Simulation summary

Cr₆PdGa₄ (space group I4/mmm, No. 139), (001) face / r2SCAN / surface energy per unit area 1.2 J/m²
Ca2MnAl3 (space group P63/mmc), (11-20) surface / r2SCAN / work function 3.7 eV
Sc₃Se₃S (space group C2/c, No. 15) / r²SCAN+rVV10 / average volume per atom 22 Å^3/atom
Mn2Ir (space group Cmcm), (021) surface / r2SCAN / work function 3.7 eV
Nb₂Rh₂B₃ (space group Pc, No. 7) / r2SCAN / net magnetization 0.0 μB per atom
LiBrF₄ (space group P4/nmm, No. 129) / r²SCAN+rVV10 / average volume per atom 15 Å^3/atom
CuTaO3 (space group P-1) / r2SCAN / crystallographic density Dx 6.47 g/cm³ / atomization energy per atom 6.30 eV atom⁻¹
YCu₃O₃ (space group P2/c, No. 13) / r2SCAN / calculated smallest valence-to-conduction band separation at the same k-point 0.99 eV